Calculated properties

SevenNet-l3i5 (machine-learned potential) run on Ni7Cu2 (P-31m), neutral nickel monovacancy (V_Ni) (next to 6 Cu and 6 Ni), 27-atom simulation cell, Ni-rich chemical potentials finished: E_form = 1.27 eV
MACE-MPA-0 (machine-learned potential) run on TiCu2Al (P4mm), neutral titanium monovacancy (V_Ti) (site 1 of 3), pure-element reservoirs, 48-atom supercell finished: E_form = 1.72 eV